DFT results

Task: estimate the r2SCAN+rVV10 result for Ge3As2Se3 (P1, no. 1).
Answer: formation energy -0.20 eV/atom

Task: estimate the r2SCAN meta-GGA result for TmTe (I4_1md, no. 109).
Answer: shear modulus of elasticity 41.6 GPa and Young's modulus of elasticity 104 GPa